crystal, space group, theory, ΔEf [eV atom⁻¹]
YNi2Ge3, I4/mmm, DFT (r2SCAN), -0.59